DFT results

r2SCAN+rVV10 gives Si(NCO)4 adsorbed on a full inhibitor layer of butanethiol (bound by BuSH → C4H9S* + ½ H2; 6.1 per nm²), less one molecule per cell, on bare Cu(111) surface (surface cell area 1.48 nm²) a shortest distance from the molecule's C to an inhibitor's H of 2.63 Å, a height of the precursor's Si above the undisturbed layer's top heavy atom of 0.7 Å and a net Bader charge of the adsorbed molecule of -0.04 e.

transition-state theory on optB88-vdW//r2SCAN+rVV10 predicts that (cyclopentadienyl)tris(dimethylamido)hafnium adsorbed on NH2-terminated α-cristobalite SiO2(101) (4.9 NH2/nm²) (1.63 nm² surface unit cell, gas-phase pressure of 10 Pa) (remark: not checked against measurements; the slab has a lower form; the surface is metastable, as it has a lower form) has a log10 of the equilibrium fractional coverage by the intact molecule, ignoring reactions (250 °C) of -5.5.